Computed values

Q: What does DFT (PBE) give for the (100) monoclinic Cd1 O3 Sn2 surface in C2/m (film thickness 4.6 Å)?
A: The electron affinity is 3.40 eV.

Q: What does r2SCAN meta-GGA give for the (110) surface of ZnO in F-43m (8.0 Å film)?
A: The electron affinity is 4.46 eV.
When ZnO (wurtzite, P63mc) is measured, the electron affinity is 4.35 eV.